DFT results

r2SCAN run on In1 Mg1 Pd1 [I4mm] finished: hyperbolic spectral bandwidth Δ(ħω) = 0.05 eV, mean imaginary dielectric constant ε₂ due to interband transitions at wavelengths of 800 to 2500 nm = 21
r2SCAN+U run on Rb2CdNp3O12 [P-1] finished: total spin moment M_spin with spin–orbit coupling (SOC) = 0.95 μB per formula unit